DFT results

1. heavily Mo-doped ZnO (P6₃mc) at a doping level of 8.8×10²⁰ cm⁻³ (2.08% of Zn replaced), neutral dopants in a periodic supercell, undoped r2SCAN lattice parameters, without SOC: TASK on r²SCAN geometries (remark: not checked against measurements) band velocity relative to the undoped band's (corrected for the array's band folding, at the Fermi surface) 0.95, spectral weight kept by the unfolded band (at the Fermi surface) 92 %, share of the band on Mo (at the Fermi surface) 3.4 %, share of the band on the replaced atom before doping (at the Fermi surface) 0.9 %
2. rhombohedral InGaZnO4 (R3m) with Ti substituting for 11.1% of the In (1.4×10²¹ dopants per cm³), crystalline, Ga and Zn in distinct layers, ordered neutral dopants, lattice constants fixed at pristine r2SCAN values, SOC neglected: HSE06 on r²SCAN geometries (remark: not checked against measurements) band velocity relative to the undoped band's (corrected for the array's band folding, conduction band, at the level that one electron per dopant would reach) 0.97, spectral weight kept by the unfolded band (conduction band, at the level that one electron per dopant would reach) 96 %, share of the band on Ti (conduction band, at the level that one electron per dopant would reach) 1.2 %, share of the band on the replaced atom before doping (conduction band, at the level that one electron per dopant would reach) 2.9 %
3. β-Ga2O3 (C2/m) with W on 2.5% of the Ga sites (9.5×10²⁰ cm⁻³), periodic array of neutral dopants, site beside 6 O, at the undoped r2SCAN lattice, no spin-orbit coupling: DFT-r2SCAN (remark: not checked against measurements; dopant states pin the Fermi level, so the carrier count is an estimate) band velocity relative to the undoped band's (corrected for the array's band folding, conduction band, at the level that one electron per dopant would reach) 0.99, spectral weight kept by the unfolded band (conduction band, at the level that one electron per dopant would reach) 98 %, share of the band on W (conduction band, at the level that one electron per dopant would reach) 1.0 %, share of the band on the replaced atom before doping (conduction band, at the level that one electron per dopant would reach) 1.3 %
4. SiGe (space group F-43m) doped with 7.3×10²⁰ cm⁻³ Tl occupying 3.12% of the Ge sublattice, periodically doped ordered alloy, neutral impurities, r2SCAN cell parameters from before doping, excluding SOC: HSE06 on r²SCAN geometries (remark: not checked against measurements) band velocity relative to the undoped band's (corrected for the array's band folding, at the Fermi surface) 0.99, spectral weight kept by the unfolded band (at the Fermi surface) 77 %, share of the band on Tl (at the Fermi surface) 8.1 %, share of the band on the replaced atom before doping (at the Fermi surface) 1.9 %